DFT results

| crystal | symmetry | system | functional | remark | result |
|---|---|---|---|---|---|
| a 3-atom Ag cluster on monolayer WSe2 | - | lowest form found, unreacted with the surface | r2SCAN+rVV10 | this method missed its lab check | energy per atom to break the cluster up completely into isolated adatoms on the surface 0.76 eV; dissociation energy for loss of one atom as an isolated adatom 1.10 eV; energy per atom above the bulk-metal reference 1.70 eV; cohesive energy per atom of the adsorbed cluster, including its bonding to the surface, vs. free atoms (positive = bound) 1.47 eV |
| an isolated pair of neutral Te and Au atoms | - | lowest electronic state found, spin-unrestricted | scalar-relativistic r2SCAN | - | expectation value of the S² operator with the atoms 1.5 Å apart 0.76; expectation value of the S² operator with the atoms 1.6 Å apart 0.76; expectation value of the S² operator with the atoms 1.8 Å apart 0.76; expectation value of the S² operator with the atoms 2 Å apart 0.76; expectation value of the S² operator with the atoms 2.2 Å apart 0.76; expectation value of the S² operator with the atoms 2.4 Å apart 0.76 |
| the gas-phase dissociative electron attachment e⁻ + Rh(SiH3) → Rh⁻ + SiH3 | - | - | r2SCAN-D4//ωB97X-D3(BJ) | not checked against measurements; an atom's spin-orbit lowering may be too small | 0 K thermochemical limit for the reaction 1.85 eV |
| one Ir atom on a substrate-free 1T-PtS2 single layer with an isolated S vacancy in the upper atomic plane of S | - | saddle-point geometry for through-sheet diffusion | r2SCAN+rVV10 | - | sheet distortion energy (E_dist) 4.52 eV |
| C in place of one Ti atom 2.2 Å below the TiN(100) surface | - | off-site relaxation of C | BEEF-vdW on rescaled rev-vdW-DF2 geometries | the same calculation in rev-vdW-DF2 missed its lab check on pure metals; metastable, as a structure with a displaced host atom lies over 1 eV lower | formation energy of substitutional C at the Ti site with respect to CH4(g) − 2 H2(g) and Ti(s) 7.93 eV |
| OH⁻ attack on a GeF3-SiH3 cluster representing SiGe with Ge–Si bond rupture in aqueous medium | - | associative attack at 1 molar etchant, with 3 more water molecules included explicitly | ωB97M-V/SMD//B3LYP-D4 | this method missed its lab check | ΔEel(separated reactants → reactant complex) -19.3 kJ/mol; relative electronic energy of the adduct intermediate (separated reactants set to zero) -146.5 kJ/mol; electronic energy of the second transition state relative to the separated reactants (Ge-O forms, Ge-Si breaks and H transfer) 16.7 kJ/mol; ΔE_elec of the product complex vs. separated reactants -161.8 kJ/mol |
| a free-standing (100) film of 8 cation layers cut from tetragonal (P42/nmc) HfO2 | - | indexed on a 3.6 × 3.6 × 5.2 Å cell, at +1.5% biaxial strain, bare | HSE06 on r2SCAN+rVV10 geometries | not checked against measurements; the film left that phase as it relaxed, and what it became depends on the search | (E_slab − N·E_bulk)/(2A), with E_bulk at the same strain as the slab 1.167 J m-2; total energy minus that of the strain-free bulk P21/c structure 510.1 meV per cation; absolute difference in E_vac between the top and bottom surfaces 0.00 eV |
| gas-phase dissociation ZrCl3(dmp)⁺ → ZrCl3⁺ + dmp | - | dmp: 3-dimethylaminopropyl | ωB97M-V//ωB97X-D3(BJ) | not checked against measurements | energy change on dissociation at 0 K 3.68 eV |
| H at an interstitial site in amorphous InGaZnO4 formed by cooling at 270 K/ps | - | charge: -1, species: hydroxyl, metal neighbors of O: Zn 1.94 Å, Ga 2.13 Å, In 2.39 Å, H to next O: 1.71 Å | DFT (r2SCAN) | a learned potential made the glass; this method's wavenumbers just missed their lab check | harmonic O-H stretching frequency 3197 cm^-1; d_O-H 0.991 angstrom; q_Bader(H) 0.60 e |
| CHCCHCHCC on the Si-terminated PtSi(011) surface (axes b < a < c) | - | - | rev-vdW-DF2 | - | shortest interfacial C–Si bond, adsorbate C to surface Si 1.81 angstrom; longest intra-adsorbate C-C bond length 1.45 angstrom; maximum C-H bond length within the adsorbate 1.10 angstrom |
| gas-phase reaction between WF5 and atomic H yielding WF4 and HF by abstraction | - | - | PBE0-D3(BJ)//ωB97X-D3(BJ) | the same calculation in ωB97M-V missed its lab check on activation energies; spin-contaminated; strong spin-orbit coupling is left out | ΔH‡ (298 K, singlet path, vs. separated reactants) 51.3 kJ/mol |
| bare Si(100), with buckled dimers (p(2×2)) | - | band of the umbrella of CH3 bonded to Si (3 modes per cell) at the reacting site after the step SiMe3(NMe2) → SiMe3* + NMe2*, 1.2 nm² cell | DFT (PBEsol) | not checked against measurements; the product may have lower forms | integrated IR absorption intensity per cell, polarised along the surface normal 7.1 km/mol |
| tetragonal (P42/nmc) HfO2:Ca with Ca at a cation-site fraction of 3.12% and compensating V_O at an O-site fraction of 1.56% | - | no applied stress, one SQS realization with cell contents Hf31CaO63 | HSE06 on r2SCAN+rVV10 geometries | not checked against measurements | theoretical band gap Eg (counting any defect levels) 5.88 eV |
| amorphous SiO2 surface with an OH density of 4.1 nm⁻² | - | reaction O-H* + MoOCl4 → O-MoOCl3* + HCl at a full inhibitor layer of trimethoxy(propyl)silane (bound by Si(nPr)(OMe)3 + H* → SiC5H13O2* + CH4O; 2.8 per nm²), 10 Pa gas pressure, 1.45 nm² cell | transition-state theory on HSE06-D3(BJ)//r2SCAN+rVV10 | not checked against measurements; one patch of a glass that a learned potential made; the slab has a lower form; with estimated vibrations | log10 of the surface reaction rate constant relative to the adsorbed state, k in s⁻¹, T = 400 °C -10.9 |
| monoclinic (P21/c) ZrO2 with La on 6.25% of the cation sites, Y on 6.25% of the cation sites and compensating vacancies on 3.12% of the O sites | - | stress-free, one quasi-random Zr28La2Y2O62 cell | DFT (LDA) | not checked against measurements | tr(ε∞)/3 5.16 |
| Al/Sc-terminated Al3Sc(111) with one Al atom 4.9 Å below the surface replaced by C | - | off-site relaxation of C | rev-vdW-DF2 | - | z(C) − z(top atoms of clean surface) -3.63 angstrom; off-centre displacement of the carbon atom 2.19 angstrom; distance from the carbon atom to its nearest aluminum neighbor 1.99 angstrom; distance from the carbon atom to its nearest scandium neighbor 2.13 angstrom; Bader charge of the carbon atom -2.61 e; maximum displacement of the host atoms 0.19 angstrom |
| the gas-phase ion-pair formation e⁻ + MoCl3I → MoCl2I⁺ + Cl⁻ + e⁻ | - | - | B2GP-PLYP-D3(BJ)//ωB97X-D3(BJ) | not checked against measurements | 0 K thermochemical limit for the reaction 8.56 eV |
| OH⁻ formation from gaseous ScH2(OH) by electron-induced ion-pair dissociation, leaving ScH2⁺ | - | - | r2SCAN-D4//ωB97X-D3(BJ) | not checked against measurements; a ground state's spin is unsure | 0 K thermochemical limit for the reaction 10.60 eV |
| rutile TiO2 with 2 Al for Ti and 1 O vacancy in 8 formula units | - | lowest arrangement found, (100) film at 0% biaxial strain, space group Cm | HSE06 on r2SCAN+rVV10 geometries | not checked against measurements | theoretical band gap Eg 3.80 eV |
| single-layer GeSe with the SnS-type structure | - | under -2% uniaxial strain along the armchair direction, zigzag lattice constant fixed, relaxed from a polar initial structure | DFT (r2SCAN) | not checked against measurements | theoretical band gap Eg 1.64 eV |
| H2S adsorbate on the (110) face of fluorinated rutile TiO2, 5.2 terminal F/nm² and 5.2 bridging F/nm² | - | non-dissociative adsorption, θ = 0.87 nm⁻² | r2SCAN+rVV10 | not checked against measurements; the gap nearly closes, so it's sensitive to the cell and method; depends on the slab's thickness; the surface is metastable, as it has a lower form | adsorption energy E_ads (negative = exothermic) -0.23 eV |
| α-Al2O3 | R-3c | Rh on Al's site, net spin 2 μB at charge -2 and 1 μB at charge -3 | DFT (r2SCAN) | one charge is never the lowest (negative U); one vibration describes it poorly; such values missed their lab check | Huang–Rhys S of the final charge state -2 after a vertical transition at the geometry of charge state -3 80; effective vibrational energy ħΩ of the charge -2 state along the -2/-3 configuration coordinate 32 meV; effective vibrational energy ħΩ of the charge -3 state along the -2/-3 configuration coordinate 42 meV; PL band width W(0 K) for hole capture by the -3 state 0.59 eV |
| amorphous In-Ga-Zn-O (In:Ga:Zn = 1:3:2) | - | O atom (bonded to 1 Ga and 3 Zn; to 1 Ga and 2 Zn without the defect; 3.11 Å from the defect) at interstitial H (charge -1; as a hydroxyl; nearest metals Ga at 2.3 Å, Zn at 2.6 Å, Ga at 2.7 Å, Zn at 2.9 Å and Zn at 3.3 Å) | DFT (r2SCAN) | not checked against measurements; a learned potential made the glass; metals trap two of the electrons, and in HSE06 such forms are almost never as stable as charge +1; without the cell's charged background, about 0.2 eV higher per unit of positive charge; with the core hole its sign may differ | initial-state O 1s core-level shift (CLS) from the mean O binding energy in the defect-free film 0.57 eV; O 1s binding energy shift without final-state effects, relative to the same atom in the absence of the defect 0.29 eV |
| reaction IrCl3(g) + e⁻ → IrCl2(g) + Cl⁻(g) | - | - | PBE0-D3(BJ)//ωB97X-D3(BJ) | not checked against measurements | 0 K thermochemical limit for the reaction -0.95 eV |